Computed values

Q: What does LAK ΔSCF on r2SCAN geometries give for amorphous In-Ga-Zn oxide (In:Ga:Zn = 1:1:4) (defect-free, quenched sample 5) (remark: such values missed their lab check; a learned potential made the glass)?
A: The Δ[E_B(O 1s) − E_B(In 3d)] (mean binding energies, relative to crystalline In2O3) is 0.16 eV, the Δ[E_B(O 1s) − E_B(Ga 2p)] (mean binding energies, relative to crystalline β-Ga2O3) is -0.11 eV and the Δ[E_B(O 1s) − E_B(Zn 2p)] (mean binding energies, relative to crystalline ZnO) is -0.28 eV.